First-principles data

TASK run on orthorhombic TiSiC2 in Pmc2_1 finished: hole effective mass (harmonic mean over directions) = 0.509 m_e